First-principles data

Rb2PbCl4 in Pbam by r²SCAN+rVV10 -> electron mass (along c) 0.37 m_e, electron mass (along a) 2.1 m_e, electron mass (along b) 8.0 m_e
Ba2MnTaO6 in Pnma by r²SCAN+U -> electron mass (along b) 0.36 m_e, electron mass (along a) 6.9 m_e, electron mass (along c) 7.5 m_e
C16H17F3N2O2 in P-1 by r²SCAN+rVV10 -> electron mass (at 19° from the normal to the bc plane) 15 m_e, electron mass (at 17° from b) 33 m_e
PbCuO2Cl in Cmcm by r²SCAN -> electron mass (along a) 1.9 m_e, electron mass (along c) 2.4 m_e, electron mass (along b) 23 m_e
In2SnTe4 in P-42m by r²SCAN+rVV10 -> electron mass (in the ab plane) 0.41 m_e, electron mass (along c) 0.27 m_e
C16H11CdIN2O in P-1 by r²SCAN+rVV10 -> electron mass (at 15° from [1−11]) 0.91 m_e, electron mass (at 12° from [1−1−1]) 8.6 m_e, electron mass (at 14° from [110]) 36 m_e
P3N3Br3F3 in Cmc21 by r²SCAN+rVV10 -> electron mass (along a) 1.1 m_e, electron mass (along c) 1.2 m_e, electron mass (along b) 1.2 m_e
Sr3Cr2ZrO9 in C2 by r²SCAN+U -> electron mass (at 6° from the normal to the bc plane) 15 m_e, electron mass (along b) 17 m_e
Ba4LaTiNb3O15 in P3m1 by r²SCAN -> electron mass (in the ab plane) 1.3 m_e
KEuI3 in Cmcm by r²SCAN+rVV10 -> electron mass (along a) 0.32 m_e, electron mass (along b) 0.87 m_e, electron mass (along c) 1.9 m_e
NbVO4 in C2221 by r²SCAN+U -> electron mass (along b) 0.53 m_e, electron mass (along a) 0.56 m_e, electron mass (along c) 34 m_e
skutterudite Sn3Ir2S3 by r²SCAN -> electron mass (in the ab plane) 1.7 m_e, electron mass (along c) 0.58 m_e
C6H8N2O2 in P-1 by r²SCAN+rVV10 -> electron mass (at 2° from a) 2.1 m_e, electron mass (at 4° from the normal to the ac plane) 21 m_e, electron mass (at 7° from c) 44 m_e
C16H14N2O3S2 in P-1 by r²SCAN+rVV10 -> electron mass (at 3° from b) 11 m_e, electron mass (at 4° from the normal to the bc plane) 25 m_e
SnGe2Te2Se in Cmc21 by r²SCAN+rVV10 -> electron mass (along b) 0.34 m_e, electron mass (along a) 0.39 m_e, electron mass (along c) 2.2 m_e
Cs2Au2SnS4 in Fddd by r²SCAN+rVV10 -> electron mass (along c) 0.36 m_e, electron mass (along b) 0.46 m_e, electron mass (along a) 0.54 m_e
C20H12N2O8 in P-1 by r²SCAN+rVV10 -> electron mass (at 7° from a) 4.0 m_e, electron mass (at 13° from c) 5.3 m_e
CeOSe in P4/nmm by r²SCAN -> electron mass (in the ab plane) 9.9 m_e, electron mass (along c) 20 m_e
RbCdP in P63/mmc by r²SCAN+rVV10 -> electron mass (in the ab plane) 0.068 m_e, electron mass (along c) 0.33 m_e
PtTiF6 in C2/m by r²SCAN+rVV10 -> electron mass (along b) 1.5 m_e, electron mass (along c) 1.9 m_e
Na3CeY2S6 in C2/m by r²SCAN -> electron mass (along b) 0.82 m_e, electron mass (normal to the bc plane) 0.83 m_e, electron mass (along c) 0.85 m_e
RbScP2S7 in C2 by r²SCAN+rVV10 -> electron mass (normal to the bc plane) 0.51 m_e, electron mass (along b) 0.74 m_e, electron mass (along c) 4.6 m_e
CsTlPuO4 in Imma by r²SCAN -> electron mass (along a) 1.4 m_e
LiPbMnO4 in Imma by r²SCAN+U -> electron mass (along b) 0.35 m_e, electron mass (along a) 0.41 m_e, electron mass (along c) 0.52 m_e